Calculated properties

tetragonal Zr2MnZn (P4/mmm) | r²SCAN | unit-cell edge length a 4.554 Å | c-axis lattice parameter 3.307 Å | ρ 7.332 g cm⁻³ | mean nearest-neighbour (NN) spacing 2.814 Å | d_min(Zr–first shell) 2.814 Å | longest Zr–X distance (X = first-shell neighbor) 2.814 Å